At the r²SCAN+SOC level, Au4AgIn in Cmmm (remark: doubtful: it includes the strain energy of another functional's geometry) shows a formation energy of -0.10 eV/atom.

At the LDA level, NiRu6Al in P4/mmm (same cell size and shape as NiCu6Al) shows a calculated band gap of 0.00 eV.